With HSE12s, we obtain for Sn₄PbTe₅ (space group R3̄m, #166) a computed band gap of 0.4 eV.

With HSE06, we obtain for AlAg₈ (space group I4/mmm, #139) (+3% biaxial strain in the (110) plane, other dimensions held) a computed band gap of 0.0 eV.

Calculations on Al₅P₃As₂ (space group R3m, #160) (+2.4% biaxial strain in the (0001) plane) with HSE06 yield a computed band gap of 2.1 eV.

Calculations on B3NP2 (space group Imm2) (+3.6% uniaxial strain along [001], other dimensions held) with DD-RSH-CAM yield a computed band gap of 1.6 eV.

Calculations on HgMg₃O₄ (space group Imm2, #44) with RS-DDH yield a computed band gap of 2.7 eV.

With HSE06, we obtain for ThBaRb₂Te₄ (space group P2/m, #10) a computed band gap of 2.0 eV.

Calculations on Cs₆H₄IBr (space group C2/m, #12) with HSE06 yield a computed band gap of 3.7 eV.

With HSE06, we obtain for Al₂AuPdTa₂ (space group C2/m, #12) a computed band gap of 0.0 eV.

With HSE06, we obtain for LaY2LuO6 (space group P3m1) a computed band gap of 5.5 eV.

With MN12-L, we obtain for rhombohedral AlBiO₃ (+2.25% shear strain between [1-100] and [11-20]) a computed band gap of 3.4 eV.

Calculations on Rb2OsO2F4 (space group C2/m) (+0.75% shear strain between [010] and [100]) with r²SCAN+D3(BJ)-ATM yield a computed band gap of 1.7 eV.

With DD-r²SCANH, we obtain for Ba2LaTaO6 (space group C2/m) a computed band gap of 6.0 eV.

With HISS+SOC, we obtain for Zr₂HfY (space group P4/mmm, #123) a computed band gap of 0.0 eV.

With RS-DDH, we obtain for Al₂Zn₃O₆ (space group R3m, #160) (on the lattice of Zn3Ga2O6) a computed band gap of 4.3 eV.

Calculations on Ba₃OSe₂ (space group P3̄m1, #164) with WC yield a computed band gap of 1.7 eV.

Calculations on AgLi₃Ge₂O₆ (space group P2₁, #4) with WC yield a computed band gap of 1.3 eV.